According to r2SCAN meta-GGA, In$_{6}$S$_{7}$ (P2$_{1}$/m) has an average volume of indium atoms by Bader partitioning of 19.0 Å^3 and an average volume of sulfur atoms by Bader partitioning of 27.2 Å^3. According to r2SCAN meta-GGA, Cu$_{2}$MgBaSi$_{2}$ (P-3m1) has an average volume of barium atoms by Bader partitioning of 27.9 Å^3, an average volume of magnesium atoms by Bader partitioning of 5.5 Å^3, an average volume of copper atoms by Bader partitioning of 18.0 Å^3 and an average volume of silicon atoms by Bader partitioning of 23.9 Å^3. According to r2SCAN meta-GGA, MnRuRhAl (F-43m) has an average volume of manganese atoms by Bader partitioning of 9.8 Å^3, an average volume of ruthenium atoms by Bader partitioning of 19.2 Å^3, an average volume of rhodium atoms by Bader partitioning of 19.0 Å^3 and an average volume of aluminum atoms by Bader partitioning of 5.5 Å^3. According to r2SCAN meta-GGA, Nb$_{2}$Mg$_{3}$O$_{8}$ (Cmce) has an average volume of magnesium atoms by Bader partitioning of 4.6 Å^3, an average volume of niobium atoms by Bader partitioning of 11.1 Å^3 and an average volume of oxygen atoms by Bader partitioning of 14.9 Å^3.